hybrid DFT (HSE06) run on hexagonal barium difluoride finished: strong optical absorption onset E_onset at 10 μm⁻¹ = 8.945 eV, reflectance R at λ = 589 nm = 5.070 %, real part of the complex refractive index at 589 nm = 1.581, extinction coefficient k at 589 nm = 0.000, real part of the complex refractive index at 193 nm = 1.693, extinction coefficient k at 193 nm = 0.000 [measured: BaF2 (Fm-3m): refractive index = 1.5 (rounded value)]
hybrid DFT (HSE06) run on La2Sn2O7 (space group Fd-3m), +1.5% shear strain between [001] and [110] finished: theoretical direct band gap = 4.481 eV, strain energy = 0.873 meV atom⁻¹, shearing stress (τ) = 1.364 GPa [measured: unstrained La2Sn2O7 (pyrochlore, Fd-3m): band gap = 4.5 eV]
PET-OMAD-S (machine-learned potential) run on Rh6SnPb (space group Cm, no. 8) finished: compression modulus = 229 GPa
DFT-LDA run on HfMo2N2 (space group Immm, no. 71) (remark: doubtful: it includes the strain energy of another functional's geometry) finished: heat of formation = -0.98 eV/atom
DFT-LDA run on ordered Ga0.625Al0.375Se0.875S0.125 (space group P3m1, no. 156), pressurized to 1.5 GPa finished: average electron effective mass = 0.20 m_0
PET-OMat-S (machine-learned potential) run on Nb7Ni (space group Im-3m, no. 229), at the lattice parameters of V7Ni finished: Voigt–Reuss–Hill shear modulus = 127.3 GPa, Hill-averaged Young's modulus = 353.4 GPa, elastic tensor component C11 = 693.5 GPa, elastic tensor component C12 = 446.9 GPa, elastic tensor component C44 = 130.0 GPa, Poisson's ratio (Hill) = 0.389
DFT (PBEsol) run on CoNi5 (space group Amm2, no. 38) finished: D(E) averaged from about 0.2 eV below to about 0.2 eV above EF = 1.539 states/eV per atom, electron spin polarization in an energy window around EF = -79.41 %, largest on-site spin moment = 1.786 Bohr magnetons
DFT (r2SCAN) run on In4N3P (space group Cm, no. 8) finished: volume per atom = 17.8 Å³/atom
HSE06+BSE run on delafossite silver gallate (space group R-3m, no. 166), -0.8% uniaxial deformation along [0001] finished: BSE refractive index at 589 nm = 2.507
PBEsol+SOC run on NiAuCu3In (space group P-6m2, no. 187) finished: D(E) averaged from about 0.2 eV below to about 0.2 eV above EF = 0.402 states/eV per atom
DFT (r2SCAN) run on ZnAc2O4 (space group I4/mmm, no. 139) finished: volume per atom = 14.9 Å³/atom
DFT (r2SCAN) run on Ru6Ag6CuNi3 (space group Fmm2, no. 42), sheared by +2.25% between the [001] and [100] axes finished: D(E) averaged from about 0.4 eV below to about 0.4 eV above EF = 0.971 states/eV per atom, strain energy = 1.184 meV atom⁻¹, shearing stress (τ) = 1.178 GPa
DFT-LDA run on Al2ZnSnN4 (space group Pm, no. 6), at the lattice parameters of Sc2ZnSnN4 finished: average electron effective mass = 0.13 m_0
DFT (r2SCAN) run on Cu2CdSnS4 (copper cadmium tin sulphide) (space group Fmm2, no. 42) finished: volume per atom = 21.2 Å³/atom
MACE-MPA-0 (machine-learned potential) run on BaYLiTe3 (space group P21/m, no. 11) (remark: without LO-TO splitting) finished: highest optical phonon frequency at Γ = 336 cm-1
non-SCC DFTB (tight binding) run on SiO2 (silicon(IV) oxide) (space group P6322, no. 182), -2% uniaxial deformation along [1-100] finished: strain energy = 1.367 meV atom⁻¹, σ (uniaxial, tension positive) = -1.521 GPa
DFT (PBEsol) run on PbB2Se4 (space group I422, no. 97) finished: average electron effective mass = 0.29 m_0
DFT (r2SCAN) run on HfFeRhIn (space group F-43m, no. 216) finished: unit cell dimension a = 6.314 Å, density = 11.93 g/cc, average distance from each atom to its closest neighbor = 2.734 Å
r2SCAN-L run on NbRh2Zn (space group I4/mmm, no. 139) finished: volume per atom = 14.8 Å³/atom
MACE-MPA-0 (machine-learned potential) run on Mn3STe2 (space group P3m1) finished: Voigt–Reuss–Hill shear modulus = 13.91 GPa, Hill-averaged Young's modulus = 36.97 GPa, elastic tensor component C11 = 54.83 GPa, elastic tensor component C12 = 26.19 GPa, elastic tensor component C13 = 23.84 GPa, elastic tensor component C33 = 67.45 GPa
HSE06+D3(BJ) run on SbAsTe3 (space group C2/m, no. 12) (remark: doubtful: the gap is so narrow that the bands may be crossed or inverted) finished: theoretical E_gap = 0.13 eV
PET-OMat-S (machine-learned potential) run on CaSc2Te4 (space group I422, no. 97) finished: heat of formation = -1.09 eV/atom
HSE06+D3 run on C6Al2Cl10N2S4 (space group P-1, no. 2), pressurized to 3 GPa finished: theoretical direct band gap = 1.589 eV
DFT (PBEsol) run on LaTaN2O (space group Fmmm, no. 69), +1.5% uniaxial deformation along [100] finished: average electron effective mass = 0.34 m_0